First-principles data

crystalline Rh/ZrO2 gate stack, interfacial oxygen 2 nm⁻²
functional: r²SCAN
remark: a learned potential made the glass
work function Φ of the detached electrode: 5.652 eV
unrelaxed Wad: 1.709 J m⁻²

largely disordered TlZr/ZrO2 gate stack
functional: r²SCAN
remark: a learned potential made the glass
work function Φ of the detached electrode: 3.524 eV
unrelaxed Wad: 2.989 J m⁻²

Ni3Si on amorphous ZrO2
functional: r²SCAN
remark: a learned potential made the glass
work function Φ of the detached electrode: 4.403 eV
unrelaxed Wad: 1.814 J m⁻²

AuZr on amorphous HfO2
functional: r²SCAN
remark: a learned potential made the glass
work function Φ of the detached electrode: 3.468 eV
unrelaxed Wad: 3.118 J m⁻²

Ta3Rh on amorphous ZrO2
functional: r²SCAN
remark: a learned potential made the glass
work function Φ of the detached electrode: 4.068 eV
unrelaxed Wad: 3.424 J m⁻²

Pb3Zn/HfO2 gate stack
functional: r²SCAN
remark: a learned potential made the glass
work function Φ of the detached electrode: 3.827 eV
unrelaxed Wad: 0.269 J m⁻²

crystalline TaWN2 on amorphous ZrO2
functional: r²SCAN
remark: a learned potential made the glass
work function Φ of the detached electrode: 4.830 eV
unrelaxed Wad: 1.687 J m⁻²

crystalline Cr3Ru on amorphous HfO2 with 2 O/nm² between them
functional: r²SCAN
remark: a learned potential made the glass
work function Φ of the detached electrode: 4.815 eV
unrelaxed Wad: 3.455 J m⁻²

crystalline Re3Mo/HfO2 gate stack, interfacial oxygen 7 nm⁻²
functional: r²SCAN
remark: a learned potential made the glass
work function Φ of the detached electrode: 5.704 eV
unrelaxed Wad: 2.607 J m⁻²

FeNi/ZrO2 gate stack
functional: r²SCAN
remark: a learned potential made the glass
work function Φ of the detached electrode: 4.300 eV
unrelaxed Wad: 1.936 J m⁻²

crystalline MoAlC2 on amorphous HfO2 with 7 O/nm² between them
functional: r²SCAN
remark: a learned potential made the glass
work function Φ of the detached electrode: 5.689 eV

crystalline TiAlC2/Al2O3 gate stack, interfacial oxygen 7 nm⁻²
functional: r²SCAN
remark: a learned potential made the glass
work function Φ of the detached electrode: 5.497 eV